aqueous [B(C6H5O7)(OH)]⁻ (tetrahedral, singlet, ligand bound by 1 alcohol O and 2 carboxyl O, protonated at carboxyl O; ligand, in any protonation state: citrate) was studied in B3LYP-D4/C-PCM with no outer waters, where its bond length between B and the ligand's alcohol O equals 1.470 Å, its min. B–O bond length (ligand carboxyl O) equals 1.503 Å, its B–O(ligand carboxyl) bond length (max.) equals 1.543 Å and its B–O_OH distance equals 1.400 Å.